Simulation summary

We ran PBE0-D3(BJ) on r2SCAN+rVV10 geometries on the reaction Si-O + HBr → Si-Br + H-O of one molecule with one Si-O bond in amorphous phase of SiO₂ (at a typical Si–O–Si linkage of 128°, breaking bond 1.62 Å, target Si bonded to 4 O, leaving O to 2 Si) (remark: barely checked against measurements; a learned potential made the glass; probably about 0.2 eV too low, to judge by coupled cluster on molecules) and found that its transition-state energy (relative to the free gas and the empty glass) is 1.60 eV and its activation barrier (from the molecule's lowest state beside the bond) is 0.94 eV.